First-principles data

When hexagonal CrSr3N3 (P6_3/m) is calculated with DFT-r2SCAN, the enthalpy of formation is -1.0 eV atom⁻¹.
We ran DFT-r2SCAN on rhombohedral Fe9Ti2Er (R-3m) and found that its enthalpy of formation is -0.1 eV atom⁻¹.
We ran DFT-r2SCAN on 2H-TaLiS2 and found that its enthalpy of formation is -1.4 eV atom⁻¹.
We ran DFT-r2SCAN on tetragonal VZrGe (P4/nmm) and found that its enthalpy of formation is -0.8 eV atom⁻¹.
When trigonal Ta2CCl2 (P-3m1) is calculated with DFT-r2SCAN, the enthalpy of formation is -1.1 eV atom⁻¹.
We ran r2SCAN+rVV10 on Cd4Te3S (P-43m) and found that its enthalpy of formation is -0.6 eV atom⁻¹.
We ran r2SCAN+rVV10 on SrYPd2 (P21/m) and found that its enthalpy of formation is -0.7 eV atom⁻¹.
We ran PBE0 on TbMg4O(BO3)3 (Cm) and found that its enthalpy of formation is -2.9 eV atom⁻¹.
We ran DFT-r2SCAN on Nb3Mo (Fm-3m) and found that its enthalpy of formation is -0.1 eV atom⁻¹.
When tetragonal CoTmB (P4/nmm) is calculated with DFT-r2SCAN, the enthalpy of formation is -0.5 eV atom⁻¹.
We ran DFT-r2SCAN on orthorhombic Ag3Sr2 (Cmcm) and found that its enthalpy of formation is -0.3 eV atom⁻¹.
When URh2Sn (I4/mmm) is calculated with DFT-r2SCAN, the enthalpy of formation is -0.6 eV atom⁻¹.
We ran DFT-r2SCAN on Ag18RuN6Se5O18 (P3) and found that its enthalpy of formation is -0.1 eV atom⁻¹.
When cubic FeCo16Ge7O32 (P-43m) is calculated with DFT-r2SCAN, the enthalpy of formation is -1.4 eV atom⁻¹.
We ran r2SCAN+rVV10 on La2O2Te (I4/mmm) and found that its enthalpy of formation is -3.3 eV atom⁻¹.
When PbTi2O6 (Pbcn) is calculated with r2SCAN+rVV10, the enthalpy of formation is -2.6 eV atom⁻¹.
We ran r2SCAN+rVV10 on tetragonal CuBaSeF (P4/nmm) and found that its enthalpy of formation is -2.3 eV atom⁻¹.
We ran DFT-r2SCAN on LaFe2Si2 (I4/mmm) and found that its enthalpy of formation is -0.5 eV atom⁻¹.
We ran DFT-r2SCAN on tetragonal Nb3Sr2RbO10 (P4/mmm) and found that its enthalpy of formation is -3.1 eV atom⁻¹.
We ran DFT-r2SCAN on SrMg(CO3)2 (R-3) and found that its enthalpy of formation is -2.3 eV atom⁻¹.
We ran r2SCAN+rVV10 on trigonal V2CsBr6 (P-31m) and found that its enthalpy of formation is -1.4 eV atom⁻¹.
We ran DFT-r2SCAN on monoclinic PtUSi (C2/m) and found that its enthalpy of formation is -0.9 eV atom⁻¹.
When Hf4NiIr (I422) is calculated with DFT-r2SCAN, the enthalpy of formation is -0.5 eV atom⁻¹.
We ran DFT (LDA) on monoclinic CuGeSiP3 (Cm) and found that its enthalpy of formation is -0.2 eV atom⁻¹.